First-principles data

crystal	space group	method	result
Ce-U-Os compound Ce2UOs3	R-3m, #166	r2SCAN	Fermi-level density of states 1.03 per eV per atom
Li2UCl6	P-31m	r²SCAN+U	electron DOS effective mass 17 m_0; conduction band effective density of states Nc at 300 K 1.8e+21 cm^-3; energy difference from the first conduction band to the next with the same spin 0.00 eV; energy separation to the opposite-spin conduction band minimum 0.95 eV; hole mass 7.0 m_0; density of states effective mass of holes 5.7 m_0
strontium copper ruthenium oxide SrCuRuO6	C2, #5	r²SCAN+U	Bader partial charge averaged over Sr sites 1.71 e; Bader partial charge averaged over Cu sites 1.33 e; Bader partial charge averaged over Ru sites 2.36 e; Bader partial charge averaged over O sites -0.90 e
Y-Cu-Ag compound YCuAg	P21/c, #14	r2SCAN	Bader partial charge averaged over Y sites 1.65 e; Bader partial charge averaged over Cu sites -0.80 e; Bader partial charge averaged over Ag sites -0.85 e
Pb4SeS3	Cmmm, #65	r²SCAN+rVV10	electron DOS effective mass 0.27 m_0; conduction band effective density of states Nc at 300 K 3.5e+18 cm^-3; energy separation to the next conduction band 0.06 eV; hole mass 0.16 m_0; density of states effective mass of holes 0.24 m_0; 300 K effective density of valence-band states NV 2.9e+18 cm^-3
Ba-Co-Ga compound Ba3Co4Ga4	I-42m, #121	r2SCAN	Drude plasma frequency 1.54 eV; square root of the mean-square Fermi velocity 1.77 ×10⁵ m/s; product of resistivity and mean free path 40.0 ×10⁻¹⁶ Ω m²; ωp,min 1.19 eV; ωp,max 1.68 eV; best-axis ρλ 33.2 ×10⁻¹⁶ Ω m²
NaRaSc(BO3)2	R-3	r2SCAN	me* 0.83 m_0
calcium gold fluoride CaAu2F8	P4/mcc, #124	r2SCAN	Bader partial charge averaged over Ca sites 1.72 e; Bader partial charge averaged over Au sites 1.58 e; Bader partial charge averaged over F sites -0.61 e